Computed values

Compound	Space group	System	Method	Remark	Result
Cs6Fr2Te3Se	Fmm2	-	PET-MAD-S 1.6 (machine-learned potential)	-	ΔHf -1.24 eV atom⁻¹
HfTi5N6	P4/mmm	-	GFN1-xTB (tight binding)	-	volume per atom 9.3 Å³ per atom
BaSrPI	R3m	-	r2SCAN	-	average high-frequency dielectric constant 5.173; long-wavelength index of refraction (isotropic average) 2.275
TlAl2Mn3Ti6	Cmmm	-	PET-OMat-S (machine-learned potential)	without LO-TO splitting	top zone-centre optical mode 325 cm⁻¹
WLi2OF5	Cm	-	PET-OMat-S (machine-learned potential)	-	frequency of the lowest Γ-point optical mode (negative values denote imaginary frequencies) 161.0 cm⁻¹
Ti2Zr2GeSi	P4mm	(001) biaxial strain, ε = +2%	HISS	-	D(E) averaged from about 0.2 eV below to about 0.2 eV above EF 0.545 states/eV per atom; E(ε) − E(0) 10.60 meV per atom; ⟨σ∥⟩ (tension positive) 5.204 GPa
AlGa2P3	Cmc21	-	PBEsol+D3(BJ)	-	calculated smallest direct gap 1.639 eV
AlB3N4	P-43m	-	PET-OMAD-S (machine-learned potential)	-	volume per atom 7.0 Å³ per atom
wurtzite CdO	P63mc	+2% uniaxial strain along [1-100], other dimensions held	PBEsol	-	E(ε) − E(0) 2.528 meV per atom; uniaxial tensile stress (negative in compression) 2.736 GPa
CdGaPSe	R3m	-	PBEsol	-	electron band mass 0.06 m_0
SnCdCu2Se2S2	Fmm2	-	MACE-MPA-0 (machine-learned potential)	-	Voigt–Reuss–Hill shear modulus 18.90 GPa; modulus of elasticity (Hill average) 50.86 GPa; frequency of the highest optical mode at Γ in the computed cell 290.5 cm⁻¹; enthalpy of mixing ΔH_mix from the I-42m end members Cu2CdSnSe4 and Cu2CdSnS4 1.777 meV per atom; Hill-averaged Poisson ratio 0.346; vL (polycrystal) 3.950 km/s
InZnZr4N2	P-6m2	-	PBEsol	-	volume per atom 16.5 Å³ per atom
Ru3Nb2La	P4/mmm	+2.4% biaxial (100) strain at constant perpendicular cell length	SevenNet-0 (machine-learned potential)	-	E(ε) − E(0) 21.03 meV per atom; ⟨σ∥⟩ (tension positive) 7.293 GPa
Cr3Rb3Te5S	Cm	-	r2SCAN	-	volume per atom 29.6 Å³ per atom
Al5NP3Sb	Cm	-	r2SCAN	-	calculated density 3.110 g cm⁻³; avg. NN distance rNN 2.218 Å; a 19.92 Å; unit cell dimension b 3.792 Å; c-axis lattice parameter 5.331 Å; interaxial angle β in the conventional cell 105.4 deg
TeSe2	C2	under uniaxial strain of +1.6% in the [010] direction, other dimensions fixed	rVV10	doubtful: it relaxed to a cell whose proportions differ from the given one's by over 8%; without LO-TO splitting	top zone-centre optical mode 168 cm⁻¹
MoWTa2C4	Pmm2	-	r2SCAN	-	ΔHf -0.25 eV atom⁻¹
ZnCdMgTeO6	R3	-	PBEsol	-	εs 13.0
Al2PtRh	Pmmm	-	HSE06	-	frequency of the lowest Γ-point optical mode (negative values denote imaginary frequencies) 97.83 cm⁻¹
CuRhNb	I4mm	-	PET-OMat-S (machine-learned potential)	doubtful: the cell is unstable against strain in DFT	C11 193.1 GPa; C12 207.1 GPa; C13 138.8 GPa; C33 317.7 GPa; C44 81.99 GPa
YLa2Mg	P4mm	-	PBEsol	-	C13 29.27 GPa; C33 42.58 GPa; C44 34.90 GPa; Drude ħω_p (rms average over x, y and z) 3.474 eV; free-carrier plasma energy in the ab plane 3.644 eV; ωp ∥ c 3.106 eV
Ge2SSe3	C2	-	PBEsol0	-	calculated band gap 3.38 eV
MoTa4Ti	C2/m	under uniaxial strain of -0.75% in the [100] direction	r2SCAN	-	frequency of the lowest Γ-point optical mode (negative values denote imaginary frequencies) 104.0 cm⁻¹
PbFe3	P63/mmc	-	HSE06	-	ΔHf 0.17 eV atom⁻¹